DFT results

trigonal KLiPdF6 (#149)
functional: r2SCAN
volume: 15.1 Å3/atom

monoclinic RbZnIBr2 (#11)
functional: r2SCAN+rVV10
volume: 36.6 Å3/atom

orthorhombic Li5ScPd6 (#65)
functional: r2SCAN
Re(ε) at 633 nm: -5.9
imaginary part of the dielectric function at 633 nm: 19

orthorhombic La2GaSb (#63)
functional: r2SCAN+rVV10
absorptive part ε_2 of the interband dielectric function averaged from 800 to 2500 nm: 13

tetragonal SrSc4Zn5 (#123)
functional: r2SCAN
shear modulus of elasticity: 41.6 GPa
elastic modulus (E): 103 GPa
Poisson coefficient: 0.24
ρ_calc: 4.91 g cm⁻³
K: 66.8 GPa
universal anisotropy factor A_U: 0.83

tetragonal Rb2K5O2Br3 (#139)
functional: r2SCAN+rVV10
avg. Bader charge (Rb): 0.81 e
avg. Bader charge (K): 0.79 e
avg. Bader charge (O): -1.52 e
avg. Bader charge (Br): -0.85 e

CaLu2O4 (Fd-3m)
functional: r2SCAN
electron DOS mass m_de: 0.42 m_e
N_c at 300 K: 6.7e+18 cm⁻³
splitting between the lowest and second-lowest conduction bands: 0.43 eV
effective hole mass: 3.4 m_e
hole DOS mass m_dh: 19 m_e
300 K effective density of valence-band states N_V: 2e+21 cm⁻³

TlMn2Cl5 (Cmcm)
functional: r2SCAN+U+rVV10
CBM effective mass: 4.40 m_e

rhombohedral KAg2YCl6 (#146)
functional: r2SCAN+rVV10
electron DOS mass m_de: 0.45 m_e
N_c at 300 K: 7.6e+18 cm⁻³
splitting between the lowest and second-lowest conduction bands: 0.96 eV
effective hole mass: 1.8 m_e
hole DOS mass m_dh: 7.6 m_e
300 K effective density of valence-band states N_V: 5.3e+20 cm⁻³

hexagonal NbRuAs (#189)
functional: r2SCAN
interband ε_2 at 0.5 eV: 71
interband ε_2 at 0.75 eV: 52
interband ε_2 at 1 eV: 39
interband ε_2 at 1.25 eV: 34
interband ε_2 at 1.5 eV: 33
interband ε_2 at 2 eV: 30

orthorhombic Pd3Cu2Au7 (#69)
functional: r2SCAN
Cu-site V_zz: 0.74 ×10²¹ V/m²
EFG asymmetry parameter η at the Cu site: 0.14
abs(C_Q) for Cu: 3.93 MHz
highest Cu NQR frequency: 1.97 MHz

tetragonal DyRu2P2 (#139)
functional: r2SCAN
interband ε_2 at 0.5 eV: 27
interband ε_2 at 0.75 eV: 23
interband ε_2 at 1 eV: 25
interband ε_2 at 1.25 eV: 21
interband ε_2 at 1.5 eV: 16
interband ε_2 at 2 eV: 14